Simulation summary

Q: What does transition-state theory on r²SCAN+rVV10 give for the reaction O-H* + SiH3(NsBu2) → O-SiH2(NsBu2)* + H2 (first ligand exchange; NsBu2 = di-sec-butylamido) on SiO2(101) (α-cristobalite, 4.9 single silanols/nm²) (slab area 1.63 nm² per cell) (remark: this method missed its lab check on barriers)?
A: The log10(kf/s⁻¹) at 100 °C starting from the adsorbed pre-reaction complex is -6.9, the log10(kf/s⁻¹) at 200 °C starting from the adsorbed pre-reaction complex is -2.9, the log10(kf/s⁻¹) at 300 °C starting from the adsorbed pre-reaction complex is -0.3 and the log10(kf/s⁻¹) at 400 °C starting from the adsorbed pre-reaction complex is 1.5.